First-principles data

AuAg [Pmmn], (010) surface, 6.1 Å film by DFT-PBEsol → surface energy σ 1.14 J/m^2
Pd3Fe [No. 59], (1 0 0) face, 8.9 Å thick by PET-OMat-S (machine-learned potential) → surface energy σ 1.41 J/m^2
Li2AgGe [No. 225], (1 1 0) face, 4.4 Å thick by PET-OMat-S (machine-learned potential) → surface energy σ 0.51 J/m^2
rock-salt aluminum arsenide [No. 225], (0 0 1) face, 13.1 Å thick by DFT-PBEsol → surface energy σ 0.53 J/m^2
WGeSi [No. 63], (1 0 0) face, 9.2 Å thick by DFT (LDA) (remark: doubtful: it includes the strain energy of another functional's geometry) → surface energy σ 2.26 J/m^2
Nb2Mo3 [No. 12], (1 0 0) face, 6.5 Å thick by DFT (LDA) (remark: doubtful: it includes the strain energy of another functional's geometry) → surface energy σ 3.42 J/m^2
NiAs-type ZrTe [P63/mmc], (11-20) surface, 3.7 Å film by DFT (LDA) (remark: doubtful: it includes the strain energy of another functional's geometry) → surface energy σ 1.09 J/m^2
PdAs2 [Pa-3], (001) surface, 12.2 Å film by PET-MAD-S 1.6 (machine-learned potential) → surface energy σ 0.91 J/m^2
hcp Tb [P63/mmc], (0001) surface, 5.6 Å film by PET-OMat-S (machine-learned potential) → surface energy σ 0.78 J/m^2
ScNbSi2 [No. 31], (1 0 0) face, 5.5 Å thick by PET-OMat-S (machine-learned potential) → surface energy σ 1.64 J/m^2
TiCu [No. 187], (11-20) face, 5.4 Å thick by BLYP (remark: doubtful: it includes the strain energy of another functional's geometry) → surface energy σ 1.30 J/m^2
NiPt [No. 166], (11-20) face, 5.4 Å thick by revPBE → surface energy σ 2.14 J/m^2